Q: What does CCSD(T)//ωB97X-D3(BJ) give for the gas-phase dissociative electron attachment e⁻ + ZnEtF → ZnF + C2H5⁻ (remark: not checked against measurements)?
A: The minimum energy thermochemically required for the reaction at 0 K is 3.36 eV.

Q: What does PBE0-D3(BJ)//ωB97X-D3(BJ) give for the gas-phase dissociation MeCHO → HCO + CH3 (parent molecule: acetaldehyde) (remark: not checked against measurements)?
A: The bond dissociation energy (BDE) at 0 K is 3.56 eV.